First-principles data

compound & space group & system & method & remark & result \\
\hline
a free-standing (011) film of 12 cation layers cut from polar orthorhombic (Pca21) ZrO2 & - & polar axis c, 1×2 cell, with 1 × (O²⁻ added on the positive face and O²⁻ taken off on the negative face) per 76 Å² cell & one-shot HSE06 on r2SCAN+rVV10 orbitals and geometries & not checked against measurements; the bare film is only metastable & reaction energy ΔE_r for placing charges on the bare slab's two surfaces (per pair, exothermic if negative) -2.912 eV; ionization potential change ΔI compared with the bare slab (bulk valence band top to vacuum level, both faces averaged) -0.17 eV \\
pristine Rh(111) & - & W atom (in Cl3W; bonded to 3 Cl, and to 4 Rh of the surface) of the adsorbed product of the step WCl4* → WCl3* + Cl* (earlier: WCl5 dissociates at its bond to Cl), coverage 1.01 × 10¹⁴ cm⁻² & RPBE ΔSCF on r2SCAN+rVV10 geometries & not checked against measurements; the product may have lower forms; less sure for a transition metal in a compound & XPS chemical shift of W 4f7/2 vs. W bonded to 6 F in WF6(g) (adsorbate-free surface work function added) -7.89 eV \\
carbon-doped oxide (SiCOH) with one CH3 per Si (amorphous Si22C22O33H66 model) & - & one Kr atom, in the limiting constriction of one cell, whose centre lies 1.63 Å from the nearest atom of the undistorted network, shortest contact 2.71 Å for Kr···H & r2SCAN on r2SCAN+rVV10 geometries & not checked against measurements; the glass is a bond-switching model & permeation barrier (highest point on the lowest-barrier path through the glass, relative to the free gas) 0.40 eV; E_TS − E_min for diffusion (TS: highest point of the easiest path through the glass, min: lowest-energy site) 0.40 eV \\
H adatom on Mo(321) precovered with 16.2 B atoms per nm² & - & lateral cell area: 1.11 nm² & optB88-vdW//rev-vdW-DF2 & the same calculation in rev-vdW-DF2 missed its lab check on clean surfaces; the search may have missed a lower arrangement of the layer & formation energy referenced to gas-phase H2 -0.58 eV; change in adsorbate binding energy from the clean surface (positive = weakened, negative = strengthened) 0.17 eV \\
In-Ga-Zn oxide (amorphous, 1:3:6 metal atomic ratio) & - & Ga atom (bonded to 4 O; 3.49 Å from the defect) at an O vacancy (charge +2; the missing O was bonded to 1 Ga and 3 Zn; nearest metals Zn at 2.3 Å, Zn at 2.5 Å, Zn at 2.6 Å, Ga at 2.8 Å and Zn at 3.2 Å) & r2SCAN & such values missed their lab check; a learned potential made the glass; includes a lasting rearrangement of the glass & ⁷¹Ga quadrupole coupling constant (C_Q) 19.9 MHz; EFG tensor asymmetry 0.28 \\
amorphous In2O3 (a-In2O3) & - & In atom (bonded to 5 O at 2.05 to 2.28 Å) (the higher in coupling of 2 such), defect-free, melt-quenched sample 5 & LAK on r2SCAN geometries & such values missed their lab check, which had only other elements; a learned potential made the glass & C_Q(¹¹⁵In) 145 MHz \\
initially clean Pd(100) after adsorption of 13.2 Cl atoms per nm² & - & removal of one surface atom as Pd(g), A = 1.21 nm² per surface cell & RPBE//r2SCAN+rVV10 & not checked against measurements; a rebuilt layer, which a real surface needn't reach; an upper bound; its electronic state is in doubt; r2SCAN+rVV10's magnetism here may be an artefact & E_rem, lowest value among the sites found, any ligands sourced from the surface 2.91 eV \\
a-GaZnO (Ga:Zn = 2:1) & - & O atom (bonded to 2 Ga and 1 Zn; 2.73 Å from the defect) at interstitial H (charge +1; as a hydroxyl; nearest metals Ga at 2.3 Å, Zn at 2.5 Å, Zn at 2.5 Å, Ga at 2.9 Å and Ga at 3.1 Å) & LAK on r2SCAN geometries & such values missed their lab check; a learned potential made the glass & ¹⁷O NMR quadrupolar coupling parameter C_Q 4.73 MHz \\
ordered GeSe0.25S0.75 & P-1 & copper substitutional on germanium, ordered alloy, 2i site coordinated by 2 S and 1 Se, mean distance 2.48 Å & DD-RSH-CAM & - & minimum Cu–S interatomic distance in charge state 0 2.25 Å; off-center distance of the Cu dopant, charge state 0 0.71 Å; minimum Cu–S interatomic distance in charge state -1 2.29 Å; off-center distance of the Cu dopant, charge state -1 0.78 Å \\
θ-aluminum oxide & C2/m & pair made of a nitrogen substitutional on oxygen and a hafnium substitutional on aluminum, lowest-energy structure taken separately for each charge & HSE06 & not checked against measurements & change in charged-state formation energy at E_F = VBM, q = -2, hydrostatic ΔV/V = -1.5% 315 meV; change in charged-state formation energy at E_F = VBM, q = -2, hydrostatic ΔV/V = +1.5% -311 meV; formation energy at -2% (001) biaxial strain relative to the unstrained crystal, charge state -2, Fermi level at the valence band maximum 715 meV; formation energy at +2% (001) biaxial strain relative to the unstrained crystal, charge state -2, Fermi level at the valence band maximum -707 meV; strain-induced shift in formation energy for charge state q = -2 with E_F at the valence band maximum, uniaxial stress along [100], ε = -1% 133 meV; strain-induced shift in formation energy for charge state q = -2 with E_F at the valence band maximum, uniaxial stress along [100], ε = +1% -130 meV \\
product complex of the gas-phase protolysis Rh(Me-amd)(CO)2 + HBr → RhBr(CO)2 + HMe-amd & - & singlet; HMe-amd: N,N'-dimethylacetamidine, Me-amd: N,N'-dimethylacetamidinate & ωB97X-D3(BJ) & - & r(H–N) for the bond made in the reaction 1.01 Å; Mayer bond order for the hydrogen–nitrogen bond established in the course of the reaction 0.94 \\
rearranged amorphous Si3N4 with NH2 and NH groups & - & one impact of a neutral 50 eV Ar atom, 55° from the surface normal, b = 1.34 Å from H (2.4 Å below top) and b = 1.36 Å from N (3.0 Å below top), T_slab = 0 K & PBEsol molecular dynamics & not checked against measurements; one trajectory, not a mean; a learned potential made the glass & number of the slab's original bonds that stay broken between surviving atoms after relaxing 1; number of bonds formed in the slab between the remaining atoms after relaxation 1 \\